DFT results

HSE06 run on GeSi2 (I4_1/amd, tetragonal), (110) face, hydrogen-terminated film, 9.6 Å thick finished: VBM depth below vacuum = 5.35 eV
HSE06 run on Cd7STe6 (R3m, rhombohedral), neutral vacancy on the Te sublattice (site 3 of 6), relative to the pure elements, supercell of 42 atoms (remark: doubtful: it includes the strain energy of another functional's geometry) finished: ΔE_f = 2.79 eV